Within optB88-vdW//rev-vdW-DF2, the surface reaction CH3OH(ads) → CH3(ads) + OH(ads) on CO-covered Ru(0001) (9.8 CO per nm²) (in-plane cell area 1.02 nm²) (remark: the same calculation in rev-vdW-DF2 missed its lab check on clean surfaces' barriers; the barrier may be too high, as the path starts above the reactants' lowest state) is found to have an activation barrier from the adsorbed reactant of 2.04 eV, a reverse activation barrier from the separately adsorbed products of 2.24 eV, an energy of the transition state relative to the gas-phase reactant of 0.92 eV and an energy of the transition state less that on the clean surface, both relative to the gas of 0.04 eV.
An O atom (bonded to 3 In and 1 Zn; 3.76 Å from the defect) at interstitial H (charge -1; as H on metal; nearest metals Zn at 1.7 Å, In at 1.9 Å, Zn at 2.2 Å, In at 2.5 Å and Zn at 2.9 Å) in amorphous indium-zinc oxide (1:3 In:Zn) was studied in DFT-r2SCAN (remark: such values missed their lab check; a learned potential made the glass; usually not the lowest form at this charge), where its quadrupole coupling C_Q of ¹⁷O equals 2.17 MHz and its field-gradient asymmetry η equals 0.26.
the ligand-exchange pathway from NbF5 + In(CH3)3 to Nb(CH3)F4 + In(CH3)2F in the gas phase was studied in ωB97M-V//ωB97X-D3(BJ) (remark: not checked against measurements), where its transition-state enthalpy at 298 K (relative to the separated reactants, singlet path, step 2 of 2) equals -52.6 kJ/mol.
An O atom (bonded to 2 Ga and 1 Zn; 3.80 Å from the defect) at interstitial H (charge +1; as a hydroxyl; nearest metals Zn at 2.5 Å, Ga at 2.6 Å, In at 2.6 Å, Ga at 2.8 Å and Ga at 2.8 Å) in In-Ga-Zn oxide (amorphous, 1:4:1 metal atomic ratio) was studied in HSE06 on r²SCAN geometries (remark: such values missed their lab check; a learned potential made the glass; includes a lasting rearrangement of the glass), where its quadrupole coupling C_Q of ¹⁷O equals 5.48 MHz.
The Zn–vacancy pair moving on the Be sublattice in wurtzite BeO (path: the lowest for long-range travel within one plane, charge -2) was studied in DFT-PBEsol (remark: a rival form or path lies close; not checked against measurements), where its lowest principal value of the saddle's elastic dipole less the ground state's orientation average (positive if it expands the crystal) equals -5.5 eV, its middle principal value of the saddle's elastic dipole less the ground state's orientation average (positive if it expands the crystal) equals -1.3 eV and its highest principal value of the saddle's elastic dipole less the ground state's orientation average (positive if it expands the crystal) equals 5.1 eV.
a metal-ferroelectric-metal stack of (111)-oriented Pca2_1 Hf0.5Zr0.5O2 and Pt(111) electrodes at zero bias (6 cation planes thick, ordered alloy, fcc Pt strained to fit the film, abrupt single-domain model, polarization counted from cubic fluorite, with 1/2 O removed for each outermost cation at its top interface, polarized away from the top interface) was studied in LDA on r²SCAN+rVV10 geometries (remark: not checked against measurements), where its out-of-plane electric field in the film (negative if it opposes the polarization) equals 1.4 MV/cm.
Within vdW-DF2, Si2Cl6 on Ta-ended bare θ-TaN(0001) (molecular adsorbate, areal density 1.12 nm⁻²) (remark: the same calculation in r2SCAN+rVV10 missed its lab check; the surface is metastable, as it has a lower form; at best metastable, as a reacted form is lower in r2SCAN+rVV10) is found to have an adsorption energy (negative if bound) of -0.37 eV.
La on Ca's site in CaF2 (Fm-3m) (net spin 1 μB at charge 0 and 0 μB at charge -1, in a metastable form at charge 0) was studied in DD-r²SCAN + one-dimensional multiphonon theory with HSE06 coupling (remark: such values missed their lab check badly, and real capture can be far faster), where its direct multiphonon capture cross-section at 300 K (electron capture at charge 0) equals 1.3e-14 cm².
Within PBEsol on HSE06 geometries, substitutional S on the C site next to substitutional Ti on the Si site in 4H-SiC (4H polytype, charge +1, spin 1/2, on the quasi-cubic site of C and the quasi-cubic site of Si, about Cs symmetry, nucleus: S with 3 Si at 2.17 to 2.19 Å and 1 Ti at 2.39 Å, part of the defect, 2.39 Å from the atom with the most spin) (remark: not fully relaxed) is found to have a quadrupole coupling eQVzz/h of ³³S of 7.24 MHz and a net spin on the atom (in its Voronoi cell) of 0.041 electrons.
Within r²SCAN+rVV10, In_4 cluster on monolayer MoSe2 (most stable isomer lying flat on the surface) is found to have a shortest In-In distance within the cluster of 2.98 Å, a shortest distance to a surface Se atom of 2.85 Å, a net Bader charge on the cluster of 0.63 e, a net Hirshfeld spin moment on the cluster of 0.0 μB and an adhesion energy against the free cluster frozen in this shape (positive if bound) of 1.96 eV.
The etch step (*Si)(*SiH)2Si(OCH3) + HCl(g) → (*Si)(*SiH)SiCl(OCH3) + *SiH2 (HCl breaking the Si-Si chain bond) on Si(110) with a single hydrogen atom chemisorbed on each first-layer silicon atom (simulation cell of 1.25 nm²) was studied in transition-state theory on HSE06-D3(BJ)//r²SCAN+rVV10 with a CCSD(T) cluster correction (remark: r2SCAN+rVV10 missed its lab check on barriers), where its log10 of the rate of crossing the barrier in s⁻¹ (from the gas at 1 Torr, per free site, 25 °C) equals -24.9, its log10 of the rate of crossing the barrier in s⁻¹ (from the gas at 1 Torr, per free site, 250 °C) equals -12.9, its log10 of the rate of crossing the barrier in s⁻¹ (from the gas at 1 Torr, per free site, 600 °C) equals -6.4 and its log10 of the rate constant of crossing the barrier in s⁻¹ (from the adsorbed state, 25 °C) equals -17.7.
gaseous SbMe2(NEtMe) (name: (ethylmethylamido)dimethylantimony) was studied in binary-encounter-Bethe (BEB) theory on G0W0 levels//ωB97X-D3(BJ) (remark: not checked against measurements), where its total electron-impact ionization cross section at 70 eV equals 23.2 Å², its total electron-impact ionization cross section at 100 eV equals 22.2 Å², its total electron-impact ionization cross section at 200 eV equals 17.1 Å², its total electron-impact ionization cross section at 500 eV equals 9.81 Å² and its total electron-impact ionization cross section at 1000 eV equals 5.89 Å².
Within transition-state theory on r²SCAN+rVV10, the reaction O-H* + Mn(iPr-amd)2 → O-Mn(iPr-amd)* + HiPr-amd (first ligand exchange; iPr-amd = N,N'-diisopropylacetamidinato) on hydroxylated (-111) surface of monoclinic HfO2, bearing 2.3 terminal and 2.3 bridging OH groups per square nanometre (A = 1.31 nm² per surface cell) (remark: this method missed its lab check on barriers; a barrierless path may exist; crowded by its periodic images; the products lie above the transition state) is found to have a log10 of the rate constant of crossing the barrier in s⁻¹ (from the adsorbed state, 100 °C) of 8.6, a log10 of the rate constant of crossing the barrier in s⁻¹ (from the adsorbed state, 200 °C) of 9.5, a log10 of the rate constant of crossing the barrier in s⁻¹ (from the adsorbed state, 300 °C) of 10.1 and a log10 of the rate constant of crossing the barrier in s⁻¹ (from the adsorbed state, 400 °C) of 10.5.
aqueous [Zn(H2PO4)3(H2O)3]⁻ (octahedral, singlet, ligand bound by 2 phosphoryl O and 1 phosphoryl OH, protonated at coordinated phosphoryl O and phosphoryl O ×5; ligand, in any protonation state: phosphate) was studied in B3LYP-D4/C-PCM with no outer waters, where its O-H bond length of the most positive H equals 0.973 Å, its zero-point energy equals 507.4 kJ/mol and its coordination number of Zn equals 6.
a two-atom system of uncharged Lu and Hg in free space (ΔE = E_pair − ΣE_atom, lowest electronic state identified) was studied in scalar-relativistic Hartree-Fock (remark: not checked against measurements), where its interaction energy (1.6 Å apart) equals 26.70 eV, its interaction energy (1.8 Å apart) equals 13.30 eV, its interaction energy (2 Å apart) equals 6.843 eV, its interaction energy (2.2 Å apart) equals 3.399 eV, its interaction energy (2.4 Å apart) equals 1.605 eV and its interaction energy (2.6 Å apart) equals 0.689 eV.
Within DFT-r2SCAN, an extra Ni atom in porous organosilicate glass (SiCOH) with two methyl groups to three Si (charge +1, mean over cells' lowest sites) (remark: this method missed its lab check; the glass is a bond-switching model) is found to have a distance from Ni to its nearest atom of 2.03 Å.
Within r²SCAN+rVV10//rev-vdW-DF2, MoOBr surface species on a Mo5Si3(110) slab with silicon termination (remark: the same calculation in rev-vdW-DF2 missed its lab check on binding energies) is found to have a harmonic free energy of adsorption at 10 Pa (200 °C) of -3.55 eV, a harmonic free energy of adsorption at 10 Pa (300 °C) of -3.25 eV and a harmonic free energy of adsorption at 10 Pa (400 °C) of -2.95 eV.
polar orthorhombic (Pca21) Hf0.5Zr0.5O2 with Gd on 12.5% of the cation sites and compensating vacancies on 3.12% of the O sites (Hf14Zr14Gd4O62 SQS (one configuration), (001) film strained biaxially by -2%, collective polarization reversal, o-t-o path) was studied in r²SCAN+rVV10 (remark: not checked against measurements; the tetragonal structure is distorted; the reversed state isn't stable), where its barrier to reach the tetragonal phase equals 22.6 meV per formula unit.
Within DFT-r2SCAN, substitutional Cr on the Al site in B3 AlAs (N↑ − N↓ equivalent to 2 μB at q = +1 and 3 μB at q = 0) (remark: may be a broken-symmetry spin state; such barriers missed their lab check, and real ones can be far lower) is found to have a Marcus capture barrier (electron capture at charge +1) of 1.94 eV and a Marcus capture barrier (hole capture at charge 0) of 0.07 eV.
Within DFT-HSE06, substitutional Ge on the Ga site next to substitutional Zn on the Ga site in beta-Ga2O3 (charge +1, spin 1/2, on the Ga site with 4 O at a mean 1.84 Å and the Ga site with 4 O at a mean 1.84 Å, about C1 symmetry, nucleus: Ga with 4 O at 1.83 to 1.87 Å, 3.27 Å from the atom with the most spin) is found to have a quadrupole coupling eQVzz/h of ⁶⁹Ga of 19.6 MHz, a field-gradient asymmetry η of 0.87, a net spin on the atom (in its Voronoi cell) of -0.003 electrons, a net s spin on the atom (in its PAW sphere) of -0.002 electrons, a net p spin on the atom (in its PAW sphere) of -0.003 electrons and a net d spin on the atom (in its PAW sphere) of 0.001 electrons.
The reaction Si-O + HBr → Si-Br + H-O of one molecule with one Si-O bond in a-SiOCN (11 at.% H, Si40O40N18C10H14 supercell) (in the product formed at one typical bond 1.64 Å long, which had 2 O and 2 C around the attacked silicon and 2 Si around the outgoing oxygen at 120° to the bond) was studied in r²SCAN+rVV10 (remark: the glass is a bond-switching model), where its Bader charge of the attacked Si equals 2.79 e, its Bader charge of the leaving O equals -1.46 e, its Bader charge of the molecule's Br equals -0.66 e and its Bader charge of the transferred H equals 0.65 e.
Within HISS, interstitial O near the interface of SiO2 with the ±c faces of 4H-SiC (7.2 Å into the 4H-SiC from interface 1, the Si face, (0001), of 4H-SiC against SiO2, bonded to 1 C + 2 Si at charge +2, bonded to 4 Si at charge -2, Fermi level at the VBM of 4H-SiC, against O2 molecules) (remark: one site in one model; its depth differs with its charge; not checked against measurements) is found to have a formation energy (charge +1) of 0.26 eV.
Within PBEsol ΔSCF on r²SCAN+rVV10 geometries, a surface Al atom (bonded to 3 N; 2.0 Å below the adsorbate-free surface's top heavy atom) beside reacted ZnEt2 (split into C2H5Zn (on F) and C2H5 (on Al)) on AlN(0001), with three F for every four top Al atoms (coverage 1.00 per nm²) (remark: its lab check passed, but had no case like this; the slab has an unscreened polarization field; the slab's own field lowers the top's lines by roughly 0.55 eV against the substrate's; its calibration, in a metal, may not carry over; other products may be lower; less sure, as electrons probably drifted into a level that the hole pulls down) is found to have a core-level Al 2p3/2 binding energy (from the vacuum level of the adsorbate-free surface, calibrated to one measured line) of 80.67 eV.
Within LAK ΔSCF on r²SCAN geometries, an O atom (neighbours In at 2.14 Å (which has 6 O), In at 2.14 Å (5 O), Zn at 2.15 Å (5 O), In at 2.25 Å (6 O)) in amorphous indium-zinc oxide (5:1 In:Zn) (non-defective cell, melt-quench realization 6) (remark: not checked against measurements; a learned potential made the glass) is found to have a core-level O 1s binding-energy shift (relative to its element's mean in the defect-free film) of 0.00 eV.
Interstitial Mn in cuprite Cu2O was studied in DFT-HSE06 (remark: a lower state may be missing; spin-orbit coupling matters here, and is left out; a less sure level; less sure for a partly filled d or f shell; the guest may have taken a host atom's site; this method missed its lab check), where its transition level above valence band (+2/+1) equals 0.69 eV, its transition level below conduction band (+2/+1) equals 1.35 eV, its transition level above valence band (+1/0) equals 1.64 eV and its transition level below conduction band (+1/0) equals 0.39 eV.
Within BEEF-vdW on rev-vdW-DF2 geometries, an ordered monolayer of the carboxylic acid C13H10O2 (R-COOH → RCOO* + ½ H2, R = biphenyl-4-yl) on bare Al(111) (4.84 molecules per nm², 2 per cell) (remark: this kind of calculation missed its lab check; such changes were mostly too negative; a thicker slab binds a little more weakly) is found to have a change in work function on coating of -1.55 eV.
Substitutional Bi on the Al site in ordered In0.25Al0.75As (P-43m) (atomically ordered alloy) was studied in DFT-HSE06 (remark: spin-orbit coupling matters here, and is left out), where its transition level above valence band (+2/+1) equals 0.44 eV, its transition level below conduction band (+2/+1) equals 1.71 eV, its transition level above valence band (+1/0) equals 0.93 eV and its transition level below conduction band (+1/0) equals 1.22 eV.
a two-atom system of uncharged Ta and Hg in free space (positive sign corresponds to δ+ on Hg, lowest electronic state obtained) was studied in scalar-relativistic r²SCAN, where its dipole moment (0.45 Å apart) equals -1.91 D, its dipole moment (0.5 Å apart) equals -2.29 D, its dipole moment (0.6 Å apart) equals -3.65 D, its dipole moment (0.7 Å apart) equals -6.11 D, its dipole moment (0.8 Å apart) equals -0.61 D and its dipole moment (0.9 Å apart) equals -0.40 D.
Within HISS + one-dimensional multiphonon theory with HSE06 coupling, substitutional Fe on the Ga site next to a N interstitial in hexagonal GaN (spin magnetic moments of 3 and 4 μB in charge states +1 and 0, respectively, metastable in charge state +1) (remark: may be a broken-symmetry spin state; the carrier changes its orbital on the way; from an extrapolated curve; other routes probably dominate; such values missed their lab check badly, and real capture can be far faster) is found to have a direct multiphonon capture cross-section at 300 K (electron capture at charge +1) of 2.8e-23 cm².
Within r²SCAN+rVV10, a free-standing (001) film of 6 cation layers cut from polar orthorhombic (Pca21) ZrO2 (polar axis c, 1×2 cell, with 2 × (OH⁻ added on the positive face and H⁺ added on the negative face), doped with 1 Ta for Zr and 1 N for O per 53 Å² cell, dopants in the outermost cation layer at the polarization's positive face) (remark: this method missed its lab check; includes a lasting rearrangement of the host) is found to have a segregation energy from the film's middle (negative if favorable) of -1.121 eV per Ta.
The band of the Mo-Cl stretch of Cl bonded to Mo (3 modes per cell) at the reacting site after the step O-H* + MoCl5 → O-MoCl4* + HCl on OH-terminated α-Al2O3(0001) with 15.3 bridging OH nm⁻² (in-plane cell area of 1.4 nm²) was studied in r²SCAN+rVV10 (remark: the product may have lower forms; less sure, as it couples to atoms that were held), where its share of the named motion in the band equals 52 %.
Within DD-RSH-CAM, substitutional Ge on the Si site in beta-Si3N4 (remark: a charge may not be stable; the carriers may be the host's own) is found to have a lowest stable charge of -4 e.